First-principles data

At the HSE06 on r2SCAN geometries level, a Ga atom (bonded to 4 O at 1.82 to 1.93 Å) in amorphous GaZnO_x (Ga/Zn = 2/1) (no defects, quench #4) (remark: such values missed their lab check; a learned potential made the glass) shows a quadrupole interaction constant C_Q of the ⁷¹Ga nucleus of -24.1 MHz. According to r2SCAN, a Ga atom (bonded to 5 O at 1.88 to 1.96 Å) in amorphous Ga2O3 (defect-free, quenched sample 6) (remark: such values missed their lab check; a learned potential made the glass) has a quadrupole interaction constant C_Q of the ⁷¹Ga nucleus of 19.3 MHz and a quadrupolar asymmetry parameter ηQ of 0.31. According to r2SCAN, a Ga atom (bonded to 4 O; 3.37 Å from the defect) at an O vacancy (charge +2; the missing O was bonded to 1 In, 1 Ga and 2 Zn; nearest metals Zn at 2.1 Å, Zn at 2.3 Å, Ga at 2.3 Å, In at 2.6 Å and Ga at 2.9 Å) in a-In–Ga–Zn–O with cation ratio In:Ga:Zn = 1:1:4 (remark: such values missed their lab check; a learned potential made the glass) has a quadrupole interaction constant C_Q of the ⁷¹Ga nucleus of 14.0 MHz and a quadrupolar asymmetry parameter ηQ of 0.86. According to r2SCAN, a Ga atom (bonded to 5 O at 1.87 to 2.02 Å) in amorphous InGaO_x (In/Ga = 1/1) (no defects, quench #5) (remark: such values missed their lab check; a learned potential made the glass) has a quadrupole interaction constant C_Q of the ⁷¹Ga nucleus of -14.6 MHz and a quadrupolar asymmetry parameter ηQ of 0.32. At the r2SCAN level, a Ga atom (bonded to 4 O; to 5 O without the defect; 3.54 Å from the defect) at interstitial H (charge +1; as a hydroxyl; nearest metals Ga at 2.4 Å, In at 2.6 Å, In at 2.7 Å, In at 2.8 Å and In at 3.1 Å) in amorphous In-Ga oxide (In:Ga = 3:1) (remark: such values missed their lab check; a learned potential made the glass; the sign means little, as η is near 1) shows a quadrupole interaction constant C_Q of the ⁷¹Ga nucleus of 9.1 MHz and a quadrupolar asymmetry parameter ηQ of 0.99. At the LAK on r2SCAN geometries level, a Ga atom (bonded to 4 O; 3.19 Å from the defect) at interstitial H (charge -1; as a hydroxyl; nearest metals Zn at 2.1 Å, Zn at 2.3 Å, Zn at 2.4 Å, In at 2.5 Å and In at 2.7 Å) in a-In–Ga–Zn–O with cation ratio In:Ga:Zn = 2:1:3 (remark: such values missed their lab check; a learned potential made the glass; the structure isn't a minimum in HSE06; metals trap two of the electrons, and in HSE06 such forms are almost never as stable as charge +1; includes a lasting rearrangement of the glass) shows a quadrupole interaction constant C_Q of the ⁷¹Ga nucleus of 13.4 MHz. According to HSE06 on r2SCAN geometries, a Ga atom (bonded to 5 O; 3.76 Å from the defect) at an O vacancy (charge +2; the missing O was bonded to 4 Zn; nearest metals Zn at 1.9 Å, Zn at 2.1 Å, Zn at 2.4 Å, Zn at 3.0 Å and Zn at 3.3 Å) in amorphous GaZnO_x (Ga/Zn = 1/2) (remark: such values missed their lab check; a learned potential made the glass) has a quadrupole interaction constant C_Q of the ⁷¹Ga nucleus of 21.5 MHz. According to r2SCAN, a Ga atom (bonded to 4 O; 3.92 Å from the defect) at an O vacancy (charge 0; the missing O was bonded to 4 In; nearest metals In at 1.8 Å, In at 2.1 Å, In at 2.4 Å, In at 2.6 Å and In at 3.8 Å) in a-In–Ga–Zn–O with cation ratio In:Ga:Zn = 3:1:1 (remark: such values missed their lab check; a learned potential made the glass; the sign means little, as η is near 1) has a quadrupole interaction constant C_Q of the ⁷¹Ga nucleus of -22.6 MHz and a quadrupolar asymmetry parameter ηQ of 1. At the LAK on r2SCAN geometries level, a Ga atom (bonded to 4 O; 3.13 Å from the defect) at an O vacancy holding one H (charge -1; as H on metal; the missing O was bonded to 1 Ga and 3 Zn; nearest metals Ga at 1.8 Å, Zn at 2.6 Å, Zn at 2.6 Å, Zn at 2.7 Å and Ga at 2.8 Å) in amorphous GaZnO_x (Ga/Zn = 1/1) (remark: such values missed their lab check; a learned potential made the glass; metals trap two of the electrons; includes a lasting rearrangement of the glass) shows a quadrupole interaction constant C_Q of the ⁷¹Ga nucleus of 14.2 MHz. According to r2SCAN, a Ga atom (neighbours O at 1.88, 1.91, 1.95, 1.98 and 2.03 Å; nearest metal In at 3.05 Å; 2.95 Å from the defect) at interstitial H (charge +1; as a hydroxyl; nearest metals Ga at 2.4 Å, Ga at 2.5 Å, Ga at 2.9 Å, In at 3.0 Å and Ga at 3.1 Å) in amorphous InGaO_x (In/Ga = 1/5) (remark: such values missed their lab check; a learned potential made the glass; includes a lasting rearrangement of the glass) has a quadrupole interaction constant C_Q of the ⁷¹Ga nucleus of -16.5 MHz and a quadrupolar asymmetry parameter ηQ of 0.80. According to LAK on r2SCAN geometries, a Ga atom (bonded to 5 O; 3.52 Å from the defect) at interstitial H (charge +1; as a hydroxyl; nearest metals Ga at 2.3 Å, In at 2.6 Å, In at 2.6 Å, Ga at 2.7 Å and Ga at 2.7 Å) in amorphous InGaO_x (In/Ga = 1/2) (remark: such values missed their lab check; a learned potential made the glass) has a quadrupole interaction constant C_Q of the ⁷¹Ga nucleus of 14.2 MHz. At the LAK on r2SCAN geometries level, a Ga atom (bonded to 5 O; 3.75 Å from the defect) at an O vacancy (charge +2; the missing O was bonded to 4 In; nearest metals In at 2.0 Å, In at 2.6 Å, In at 2.6 Å, In at 2.7 Å and In at 3.6 Å) in a-In–Ga–Zn–O with cation ratio In:Ga:Zn = 4:1:1 (remark: such values missed their lab check; a learned potential made the glass; includes a lasting rearrangement of the glass) shows a quadrupole interaction constant C_Q of the ⁷¹Ga nucleus of 9.2 MHz.